Computed values

1. Al$_{2}$GaPSb$_{2}$ (No. 44): r2SCAN hole eff. mass (directional harmonic avg.) 0.195 m₀
2. AsIn$_{5}$P$_{4}$ (No. 82): AM05 hole eff. mass (directional harmonic avg.) 0.093 m₀
3. BaCa$_{4}$O$_{6}$Sr (No. 12): r2SCAN hole eff. mass (directional harmonic avg.) 1.012 m₀, formation energy referenced to the P$\bar{3}$m1 phases of SrCa$_{2}$O$_{3}$ and BaCa$_{2}$O$_{3}$ 7.902 meV atom⁻¹
4. AlGaSb$_{2}$ (No. 29): MVS hole eff. mass (directional harmonic avg.) 0.156 m₀
5. AgBa$_{2}$O$_{6}$Sb (No. 87): MS0 (remark: doubtful) hole eff. mass (directional harmonic avg.) 2.206 m₀
6. Al$_{4}$As$_{4}$GaP (No. 8): r2SCAN hole eff. mass (directional harmonic avg.) 0.261 m₀
7. K7NaO4 (Imm2): r2SCAN+D3(BJ) (remark: doubtful) hole eff. mass (directional harmonic avg.) 4.741 m₀
8. HfZrS2Se2 (Pm): r2SCAN+D3(BJ) hole eff. mass (directional harmonic avg.) 0.334 m₀